Within r²SCAN, antiperovskite Sr3PbO (No. 221) (remark: without LO-TO splitting) is found to have an ω_max(Γ) of 244 cm^-1.

SnGeTe3 (No. 162) was studied in HSE06 (remark: doubtful: it includes the strain energy of another functional's geometry), where its E_form equals -0.15 eV atom⁻¹.